{"formula": "Sc2MnNiO6", "sg": "R3, No. 146", "xc": "HSE06 fit to orders, Monte Carlo", "TC (HSE06, energy mapping) [K]": 26}
{"formula": "Re2MoNaO6", "sg": "P-1, No. 2", "xc": "r2SCAN meta-GGA", "density [g/cc]": 7.68, "energy relative to competing phases [meV atom⁻¹]": 55, "E_coh [eV/atom]": 5.67}
{"formula": "In4GeSb2Te", "sg": "I-42m", "xc": "r2SCAN+rVV10", "volume [Å³ per atom]": 33.5}
{"formula": "Rh6Sc4Y3B8", "sg": "P6/mmm, No. 191", "xc": "r2SCAN meta-GGA", "density [g/cc]": 6.68, "energy relative to competing phases [meV atom⁻¹]": 77, "E_coh [eV/atom]": 6.07, "DOS(EF) [per eV per atom]": 0.33}
{"formula": "Ir3ScB2", "sg": "P6/mmm, No. 191", "xc": "r2SCAN meta-GGA", "remark": "the magnetic order is undecided", "magnetic moment [μB/atom]": 0.00}
{"formula": "In2SiO3", "sg": "P1", "case": "no spin", "xc": "r2SCAN meta-GGA", "volume [Å³ per atom]": 17.0}
{"formula": "Sr2Gd2O5", "sg": "Pbam", "xc": "r2SCAN meta-GGA", "largest atom-resolved magnetic moment [μ_B]": 6.85, "saturation magnetic polarisation Js [T]": 0.00, "energy of the lowest non-ferromagnetic order relative to the ferromagnetic state [meV per magnetic atom]": -2}
{"formula": "GaBiO3", "sg": "Pc, No. 7", "xc": "HSE06 hybrid DFT", "remark": "with a line 80% as strong at 433 cm⁻¹", "wavenumber of the most intense infrared band (HSE06) [cm^-1]": 288}
{"formula": "Mn2F5", "sg": "C2/m, No. 12", "xc": "r2SCAN+U", "volume [Å³ per atom]": 14.8}
{"formula": "Co3Al", "sg": "P4/mmm", "xc": "r2SCAN meta-GGA", "volume [Å³ per atom]": 11.4}
{"formula": "HfBa2OS3", "sg": "I4/mmm, No. 139", "xc": "r2SCAN meta-GGA", "volume [Å³ per atom]": 24.8}
{"formula": "CaLaSc2Ta4O12", "sg": "Pmmm", "xc": "r2SCANh", "density [g/cc]": 7.86, "energy relative to competing phases [meV atom⁻¹]": 35}
{"formula": "BiNbO4", "sg": "Cc", "xc": "r2SCAN meta-GGA", "density [g/cc]": 5.56, "lab value": "BiNbO4 (phase not stated): density 7.297 g/cm³ (from XRD lattice parameters)"}
{"formula": "Sc2MgO4", "sg": "Cmc21, No. 36", "xc": "r2SCAN meta-GGA", "magnetic moment [μB/atom]": 0.00}
{"formula": "VHf2N4", "sg": "Pnma, No. 62", "xc": "r2SCAN+rVV10", "ΔEf [eV/atom]": -1.61}
{"formula": "Fe4BiSbO9", "sg": "Pmc21, No. 26", "xc": "r2SCAN+U", "calculated Eg (direct) [eV]": 2.54}
{"formula": "Ag12Au17", "sg": "I-43m", "case": "(110) surface", "xc": "r2SCAN meta-GGA", "remark": "perhaps lowered by a distortion", "surface energy σ [J m⁻²]": 0.91}
{"formula": "CsSbO2", "sg": "C2/c, No. 15", "xc": "diffusion Monte Carlo on cohesion (with LDA's fixed nodes)", "diffusion Monte Carlo cohesive energy [eV/atom]": 3.88}
{"formula": "MnTiGe", "sg": "P-62m, No. 189", "case": "(20-21)-oriented surface, ISPIN = 1", "xc": "DFT (PBEsol)", "electron work function [eV]": 4.35}
{"formula": "Pd3Co6C", "sg": "Fmmm, No. 69", "xc": "r2SCAN meta-GGA", "remark": "the magnetic order is undecided", "magnetic moment [μB/atom]": 0.00}
{"formula": "quaternary Heusler RuCoFeSi", "case": "(2 1 1)-oriented surface", "xc": "r2SCAN+rVV10", "surface energy σ [J m⁻²]": 2.92}
{"formula": "CdOI2", "sg": "P-1, No. 2", "case": "ISPIN = 1", "xc": "r2SCAN+rVV10", "ΔEf [eV/atom]": -0.64}
{"formula": "SrBr2", "sg": "P4/n, No. 85", "xc": "HSE06 hybrid DFT", "calculated E_gap [eV]": 5.54}
{"formula": "InF3", "sg": "R-3c", "case": "(01-15) surface", "xc": "r2SCAN meta-GGA", "surface energy σ [J m⁻²]": 0.64}